Compound, Symmetry, Theory, Remark, Formation energy from the elements [eV atom⁻¹]
tetragonal Pb2Cu2Dy, "I4/mmm, tetragonal", BEEF-vdW, doubtful: it includes the strain energy of another functional's geometry, 0.00
orthorhombic Ga2InPd2RuMg3, "Amm2, orthorhombic", HSE06, -, -0.54
SrFeBi2O6, R3, r2SCAN, -, -1.65
tetragonal PbTiBa2O6, "P4/mmm, tetragonal", PBEsol, -, -2.45
monoclinic Ni5PtCo4, "C2/m, monoclinic", BEEF-vdW, doubtful: it includes the strain energy of another functional's geometry, 0.01
monoclinic Fe2MoMnAs4, "Pm, monoclinic", PET-OMat-S (machine-learned potential), -, -0.20
tetragonal TlCs2Cl5, "I4mm, tetragonal", TM, -, -1.53
Rb3NiH6, Fm-3m, PBEsol, -, -0.16